DFT results

DFT (PBEsol) run on Cu1 Li5 O4 (100) surface (space group P1̄, No. 2), 6.6 Å film finished: valence band maximum below the vacuum level = 4.22 eV
HISS run on LaSbO4 (space group C2/c), (001) surface, 10.2 Å film finished: electron affinity = 2.69 eV
DFT (PBEsol) run on NiAuZn3 (space group P21/m), (010) surface, 7.3 Å film finished: work function Φ = 4.57 eV
HSE06 hybrid DFT run on Ge3 Ni1 Pt2 Ti3 (100) surface (space group Imm2, No. 44), 8.2 Å film finished: valence band maximum below the vacuum level = 4.29 eV
DFT (PBEsol) run on Au1 Pt1 Sn2 Sr1 (100) surface (space group P4/nmm, No. 129), 7.0 Å film (remark: doubtful: the cell's symmetry or starting geometry may have kept it from a lower structure) finished: work function Φ = 3.93 eV
SevenNet-0 (machine-learned potential) run on Pb3 S2 Se1 (100) surface (space group Immm, No. 71), 8.4 Å film finished: surface energy σ = 0.22 J/m2
HSE06 hybrid DFT run on stannite Cu₂HgSiTe₄, niobium substitutional on mercury (NbHg), 1 in 5 finished: calculated largest eigenvalue gap in the neighborhood of the Fermi level = 0.556 eV
r²SCAN+D3(BJ) run on Cl2 O1 Os1 (space group Immm, No. 71), isolated sheet, 3 layers finished: cleaving energy = 0.30 J/m2
HSEsol run on Li4 N2 Zn1 (space group R3̄m, No. 166) finished: calculated min. direct gap = 3.066 eV
AM05 run on L12 TiAl₃, niobium substitutional on titanium (NbTi), 1 in 8 finished: electronic density of states near the Fermi level (within about 0.4 eV) = 0.567 states/eV per atom
HSE06 hybrid DFT run on Ga1 Ge1 Mg2 (010) surface (space group P2₁/m, No. 11), 4.0 Å film finished: calculated bandgap = 0.19 eV
MS-PBEl run on As1 La1 Pd1 Rh1 Sb1 (space group P4/nmm, No. 129) finished: electronic density of states near the Fermi level (within about 0.4 eV) = 0.417 states/eV per atom
DFT (PBEsol) run on FrVTe2 (space group C2/c), (001) surface, 5.6 Å film finished: valence band maximum below the vacuum level = 4.37 eV
PET-OMat-S (machine-learned potential) run on Ge2 La1 Ru2 (100) surface (space group I4/mmm, No. 139), 8.5 Å film finished: surface energy σ = 1.65 J/m2
r2SCAN meta-GGA run on I2 Mg2 Se1, phosphorus substitutional on selenium (PSe) in a sheet, 1 in 9 finished: work function Φ = 6.36 eV
DFT (PBEsol) run on LaRu2B2, (010) film, about 9 Å thick finished: lattice constant a = 5.981 Å, b = 5.981 Å, nearest-neighbor distance averaged over all atoms = 2.199 Å, height difference Δz between the highest and lowest atoms = 7.521 Å